formula; system; theory; remark; zero-point vibrational energy (ZPVE) correction to the forward barrier height, with H [eV]; ZPE correction to the forward barrier (D) [eV]; zero-point shift of the backward barrier, protium [eV]; ΔE_ZPE,rev (D) [eV]; ZPE correction to the reaction energy (H) [eV]; ΔE_ZPE (reaction, D) [eV]
unsaturated bond on a Ga atom bonded to three N atoms, close to the interface of SiO2 on the polar faces of GaN; 0.7 Å into the GaN from interface 1, the Ga face, (0001), of GaN against SiO2, total charge 0, reaction: Ga-H → bare Ga + H on a nearby anion; r2SCAN; "one path at one site in one model; more than one step, with one saddle converged; only H's modes are counted; not checked against measurements"; -0.050; -0.035; -0.135; -0.096; 0.086; 0.061
a regular Al-O bond near the interface of Al2O3 on As-terminated In0.5Ga0.5As(001); 1.0 Å into the amorphous Al2O3 from interface 1, the upper As-terminated (001) face of In0.5Ga0.5As against Al2O3, total charge 0, reaction: Al-O + NH3 → Al-NH2 + H-O; r2SCAN; "one path at one site in one model; the bonds that change differ from those named; an end point may not be fully relaxed; the products have a lower arrangement; only H's modes are counted; not checked against measurements"; -0.146; -0.103; -0.106; -0.075; -0.040; -0.028